First-principles data

w-AlN, Hf-Ti pair (Hf_Al–Ti_Al), charge +1, spin 1/2, about Cs symmetry, nucleus: Ti with 4 N at 1.94 to 2.08 Å, part of the defect and with the most spin; r2SCAN on HSE06 geometries (remark: transition-metal guests' couplings missed their lab check; the orbital term is left out, and may be large; in a test radical the isotropic part was over 25% off the all-electron value); dipolar hyperfine constant T for ⁴⁷Ti (A∥ = a_iso + 2T): 13.0 MHz
beta-Si3N4, Si-Ti pair (Si_N–Ti_Si), charge 0, spin 1/2, on the N site with 3 Si at a mean 1.73 Å, about Cs symmetry, nucleus: Ti with 4 N at 2.15 to 2.52 Å and 1 Si at 2.32 Å, part of the defect and with the most spin; HSE06 (remark: transition-metal guests' couplings missed their lab check; the orbital term is left out, and may be large); dipolar hyperfine constant T for ⁴⁷Ti (A∥ = a_iso + 2T): 12.4 MHz
monoclinic ZrO2 [P2_1/c], Ti-vacancy pair (Ti_Zr–V_O), charge 0, spin 1, on the O site with 3 Zr at a mean 2.09 Å, about C1 symmetry, nucleus: Ti with 6 O at 2.04 to 2.28 Å, part of the defect and with the most spin; HSE06 (remark: transition-metal guests' couplings missed their lab check; the orbital term is left out, and may be large); dipolar hyperfine constant T for ⁴⁷Ti (A∥ = a_iso + 2T): 8.59 MHz
monoclinic HfO2 [P21/c], Ti on Hf's site next to Zr on Hf's site, charge +1, spin 1/2, about C1 symmetry, nucleus: Ti with 7 O at 1.88 to 2.24 Å, part of the defect, 2.06 Å from the atom with the most spin; HSE06 (remark: transition-metal guests' couplings missed their lab check; the orbital term is left out, and may be large); dipolar hyperfine constant T for ⁴⁷Ti (A∥ = a_iso + 2T): -0.29 MHz
tetragonal SrTiO3, substitutional Pd on the Ti site (Pd_Ti), charge -2, spin 1, about Ci symmetry, nucleus: Ti with 6 O at 1.80 to 2.02 Å, 3.9 Å from the atom with the most spin, mean of 4 alike; PBEsol on HSE06 geometries (remark: hardly checked against measurements for such a metal; some of the distortion may be the host's own; the orbital term is left out, and may be large); dipolar hyperfine constant T for ⁴⁷Ti (A∥ = a_iso + 2T): -0.83 MHz